Simulation summary

| compound | system | theory | remark | energy barrier for moving the defect-free domain wall over the same wall area [eV] |
|---|---|---|---|---|
| N_O at the 180° domain wall on (010) in polar orthorhombic HfO2 (space group Pca2_1) | with the tetragonal pattern reversed and the polar layers in register, which is locally Pbca, charge -1, defect at (0.25, 0.25, 0.25) of the non-polar parent's cell, 4-fold O site, one defect per 53 Å² of wall, wall moving with oxygen staying in its cation tetrahedron | r²SCAN+rVV10 | not checked against measurements | 2.124 |